DFT results

Ba3Ga3Si2NbO14 in P321, +1.8% shear strain between [1-100] and [0001] | PBEsol | theoretical smallest direct gap 3.629 eV